First-principles data

GGA-PBE gives NbW (space group Cmmm, orthorhombic) (remark: without LO-TO splitting) a top optical phonon of 226 cm⁻¹.